Simulation summary

compound & case & method & remark & result \\
\hline
amorphous InGaZnO4 & O atom (bonded to 2 In and 2 Zn; 3.70 Å from the defect) at an O vacancy (charge +2; the missing O was bonded to 1 In and 2 Zn; nearest metals Zn at 2.0 Å, In at 2.2 Å, Zn at 2.4 Å, Ga at 2.7 Å and Ga at 2.7 Å) & HSE06 on r2SCAN geometries & such values missed their lab check; a learned potential made the glass & ¹⁷O C_Q 4.17 MHz \\
amorphous Ga-Zn oxide (Ga:Zn = 2:1) & O atom (bonded to 3 Ga and 1 Zn; to 2 Ga and 1 Zn without the defect; 3.73 Å from the defect) at interstitial H (charge -1; as a hydroxyl; nearest metals Ga at 2.4 Å, Zn at 2.5 Å, Zn at 2.6 Å, Zn at 2.6 Å and Ga at 2.7 Å) & LAK on r2SCAN geometries & such values missed their lab check; a learned potential made the glass; metals trap two of the electrons; includes a lasting rearrangement of the glass & ¹⁷O C_Q 3.14 MHz \\
amorphous InGaO_x (In/Ga = 1/1) & O atom (bonded to 4 In; 3.09 Å from the defect) at an O vacancy holding two H (charge 0; as two H on metals; the missing O was bonded to 2 In and 1 Ga; nearest metals Ga at 1.7 Å, In at 2.2 Å, In at 2.2 Å, In at 3.6 Å and Ga at 3.7 Å) & LAK on r2SCAN geometries & such values missed their lab check; a learned potential made the glass & ¹⁷O C_Q -1.93 MHz \\
a-Ga2O3 & O atom (bonded to 3 Ga; 2.76 Å from the defect) at an O vacancy holding one H (charge -1; as H on metal; the missing O was bonded to 3 Ga; nearest metals Ga at 1.9 Å, Ga at 1.9 Å, Ga at 2.0 Å, Ga at 2.6 Å and Ga at 3.2 Å) & LAK on r2SCAN geometries & such values missed their lab check; a learned potential made the glass; metals trap two of the electrons & ¹⁷O C_Q 5.43 MHz \\
amorphous Ga-Zn oxide (Ga:Zn = 5:1) & O atom (bonded to 3 Ga; to 2 Ga and 1 Zn without the defect; 3.62 Å from the defect) at interstitial H (charge -1; as a hydroxyl; nearest metals Ga at 2.5 Å, Ga at 2.8 Å, Ga at 2.8 Å, Ga at 2.8 Å and Zn at 3.2 Å) & r2SCAN meta-GGA & such values missed their lab check; a learned potential made the glass; metals trap two of the electrons; the sign means little, as η is near 1 & ¹⁷O C_Q 3.78 MHz; asymmetry parameter η of the electric field gradient tensor 0.94 \\
amorphous InGaO_x (In/Ga = 2/1) & O atom (bonded to 3 In and 1 Ga; 3.21 Å from the defect) at an O vacancy (charge 0; the missing O was bonded to 3 In; nearest metals In at 1.6 Å, In at 1.9 Å, In at 2.3 Å, In at 3.3 Å and In at 3.5 Å) & LAK on r2SCAN geometries & such values missed their lab check; a learned potential made the glass & ¹⁷O C_Q 1.86 MHz \\
amorphous InZnO_x (In/Zn = 2/1) & O atom (bonded to 3 In and 1 Zn; 3.03 Å from the defect) at an O vacancy holding one H (charge +1; as H on metal; the missing O was bonded to 3 In and 1 Zn; nearest metals In at 2.3 Å, In at 2.4 Å, In at 2.4 Å, Zn at 2.7 Å and In at 2.9 Å) & HSE06 on r2SCAN geometries & such values missed their lab check; a learned potential made the glass; the structure isn't a minimum in HSE06; includes a lasting rearrangement of the glass & ¹⁷O C_Q 1.65 MHz \\
amorphous In-Zn oxide (In:Zn = 1:2) & O atom (bonded to 4 Zn; 3.28 Å from the defect) at an O vacancy (charge +2; the missing O was bonded to 2 In and 2 Zn; nearest metals Zn at 2.3 Å, Zn at 2.3 Å, In at 2.7 Å, In at 3.0 Å and Zn at 3.0 Å) & LAK on r2SCAN geometries & such values missed their lab check; a learned potential made the glass & ¹⁷O C_Q -3.09 MHz \\
amorphous Ga-Zn oxide (Ga:Zn = 1:1) & O atom (bonded to 1 Ga and 2 Zn; 3.11 Å from the defect) at an O vacancy holding one H (charge +1; as H on metal; the missing O was bonded to 1 Ga and 2 Zn; nearest metals Ga at 1.7 Å, Zn at 2.0 Å, Zn at 2.2 Å, Zn at 2.9 Å and Zn at 3.8 Å) & HSE06 on r2SCAN geometries & such values missed their lab check; a learned potential made the glass & ¹⁷O C_Q 3.74 MHz \\
amorphous InGaO_x (In/Ga = 1/2) & O atom (bonded to 1 In and 2 Ga at 1.84 to 2.10 Å), undefected host, quenched structure no. 6 & LAK on r2SCAN geometries & such values missed their lab check; a learned potential made the glass & ¹⁷O C_Q 5.14 MHz \\
a-In–Ga–Zn–O with cation ratio In:Ga:Zn = 2:3:1 & O atom (bonded to 4 In; 3.43 Å from the defect) at interstitial H (charge -1; as a hydroxyl; nearest metals In at 2.6 Å, In at 2.7 Å, In at 2.7 Å, In at 2.8 Å and In at 2.9 Å) & LAK on r2SCAN geometries & such values missed their lab check; a learned potential made the glass; it may ionize in a larger cell; metals trap two of the electrons, and in HSE06 such forms are almost never as stable as charge +1; includes a lasting rearrangement of the glass & ¹⁷O C_Q -1.68 MHz \\
a-In–Ga–Zn–O with cation ratio In:Ga:Zn = 4:1:1 & O atom (bonded to 1 In, 1 Ga and 1 Zn at 1.83 to 2.06 Å), undefected host, quenched structure no. 7 & LAK on r2SCAN geometries & such values missed their lab check; a learned potential made the glass & ¹⁷O C_Q 4.88 MHz \\
a-In–Ga–Zn–O with cation ratio In:Ga:Zn = 3:1:1 & O atom (bonded to 2 In and 2 Ga; 2.82 Å from the defect) at interstitial H (charge +1; as a hydroxyl; nearest metals Zn at 2.2 Å, In at 2.4 Å, In at 2.6 Å, Ga at 2.6 Å and In at 2.9 Å) & HSE06 on r2SCAN geometries & such values missed their lab check; a learned potential made the glass & ¹⁷O C_Q -1.91 MHz \\
amorphous InZnO_x (In/Zn = 5/1) & O atom (bonded to 4 In; 3.08 Å from the defect) at interstitial H (charge +1; as a hydroxyl; nearest metals In at 2.5 Å, In at 2.6 Å, In at 2.7 Å, In at 2.8 Å and Zn at 2.9 Å) & LAK on r2SCAN geometries & such values missed their lab check; a learned potential made the glass & ¹⁷O C_Q -1.37 MHz \\
amorphous In-Zn oxide (In:Zn = 1:5) & O atom (bonded to 3 In and 1 Zn; 2.95 Å from the defect) at an O vacancy holding two H (charge +2; as one H on metal and a hydroxyl; the missing O was bonded to 2 In and 2 Zn; nearest metals Zn at 1.8 Å, In at 2.4 Å, In at 2.4 Å, Zn at 2.8 Å and Zn at 3.6 Å) & LAK on r2SCAN geometries & such values missed their lab check; a learned potential made the glass & ¹⁷O C_Q 2.24 MHz \\
a-In–Ga–Zn–O with cation ratio In:Ga:Zn = 3:2:1 & O atom (bonded to 1 In, 1 Ga and 1 Zn at 1.92 to 2.17 Å), undefected host, quenched structure no. 8 & r2SCAN with semicore states & such values missed their lab check; a learned potential made the glass & ¹⁷O C_Q 3.97 MHz \\
a-In–Ga–Zn–O with cation ratio In:Ga:Zn = 1:1:2 & O atom (bonded to 2 Ga and 1 Zn; 2.51 Å from the defect) at an O vacancy with one H 2.4 Å away (charge -1; as H on metal; the missing O was bonded to 1 In, 1 Ga and 2 Zn; the metals nearest to the vacant site are Zn at 1.5 Å, Zn at 1.6 Å, In at 2.0 Å, Ga at 3.0 Å and Ga at 3.6 Å) & HSE06 on r2SCAN geometries & such values missed their lab check; a learned potential made the glass; it may ionize in a larger cell; metals trap two of the electrons, and in HSE06 such forms are almost never as stable as charge +1; includes a lasting rearrangement of the glass & ¹⁷O C_Q 5.69 MHz \\
a-In–Ga–Zn–O with cation ratio In:Ga:Zn = 5:1:3 & O atom (bonded to 2 In and 1 Zn; 2.95 Å from the defect) at an O vacancy (charge +2; the missing O was bonded to 1 In and 3 Zn; nearest metals Zn at 2.2 Å, In at 2.2 Å, Zn at 2.3 Å, Zn at 2.3 Å and In at 2.8 Å) & LAK on r2SCAN geometries & such values missed their lab check; a learned potential made the glass & ¹⁷O C_Q 4.20 MHz \\
amorphous In-Ga-Zn oxide (In:Ga:Zn = 1:4:1) & O atom (bonded to 3 Ga; 2.63 Å from the defect) at an O vacancy (charge 0; the missing O was bonded to 3 Ga; nearest metals Ga at 1.4 Å, Ga at 1.7 Å, Ga at 2.0 Å, Ga at 3.3 Å and Ga at 3.7 Å) & r2SCAN meta-GGA & such values missed their lab check; a learned potential made the glass; includes a lasting rearrangement of the glass & ¹⁷O C_Q 4.82 MHz; asymmetry parameter η of the electric field gradient tensor 0.33 \\
a-In–Ga–Zn–O with cation ratio In:Ga:Zn = 5:1:6 & O atom (bonded to 2 In and 2 Zn at 2.06 to 2.20 Å), undefected host, quenched structure no. 5 & LAK on r2SCAN geometries & such values missed their lab check; a learned potential made the glass & ¹⁷O C_Q 4.48 MHz \\
a-In–Ga–Zn–O with cation ratio In:Ga:Zn = 2:1:3 & O atom (bonded to 1 In and 2 Zn; 2.63 Å from the defect) at interstitial H (charge +1; as a hydroxyl; nearest metals Ga at 2.2 Å, Zn at 2.4 Å, Zn at 2.6 Å, Ga at 2.9 Å and In at 2.9 Å) & LAK on r2SCAN geometries & such values missed their lab check; a learned potential made the glass & ¹⁷O C_Q 4.39 MHz \\
a-In–Ga–Zn–O with cation ratio In:Ga:Zn = 1:3:6 & O atom (bonded to 1 In, 1 Ga and 1 Zn; 2.70 Å from the defect) at interstitial H (charge -1; as H on metal; nearest metals Zn at 1.7 Å, Ga at 1.9 Å, Ga at 2.8 Å, In at 2.8 Å and Zn at 2.9 Å) & r2SCAN meta-GGA & such values missed their lab check; a learned potential made the glass; usually not the lowest form at this charge & ¹⁷O C_Q 3.68 MHz; asymmetry parameter η of the electric field gradient tensor 0.70 \\
amorphous In-Ga-Zn oxide (In:Ga:Zn = 10:1:1) & O atom (bonded to 2 In and 1 Ga; 3.17 Å from the defect) at interstitial H (charge -1; as a hydroxyl; nearest metals In at 2.5 Å, In at 2.7 Å, In at 2.8 Å, Ga at 2.8 Å and Ga at 2.9 Å) & LAK on r2SCAN geometries & such values missed their lab check; a learned potential made the glass; it may ionize in a larger cell; metals trap two of the electrons, and in HSE06 such forms are almost never as stable as charge +1 & ¹⁷O C_Q -4.02 MHz \\
amorphous In-Ga-Zn oxide (In:Ga:Zn = 1:2:1) & O atom (bonded to 2 Ga and 1 Zn; 3.44 Å from the defect) at interstitial H (charge -1; as a hydroxyl; nearest metals Zn at 2.5 Å, Zn at 2.5 Å, Ga at 2.6 Å, Ga at 2.6 Å and Ga at 2.9 Å) & HSE06 on r2SCAN geometries & such values missed their lab check; a learned potential made the glass; metals trap two of the electrons, and in HSE06 such forms are almost never as stable as charge +1; includes a lasting rearrangement of the glass; the sign means little, as η is near 1 & ¹⁷O C_Q -4.71 MHz \\